Computed values

At the r2SCAN level, LaYAl2O6 (space group R32) (+1.2% uniaxial strain along [11-20]) (remark: doubtful: the cells may differ in a second way, such as a distortion that only some of them made, so their differences needn't come from the stated change) shows an electron effective mass m* of 0.97 m0.

At the r2SCAN level, ruthenium diphosphide (space group No. 58) (keeping the RuAs2 lattice) shows an isotropic shear modulus μ (Hill approximation) of 109.0 GPa, an E_Hill of 233.4 GPa, a VRH Poisson's ratio of 0.071, a longitudinal acoustic velocity (polycrystalline average) of 6.640 km/s and a shear sound speed (polycrystalline) of 4.513 km/s.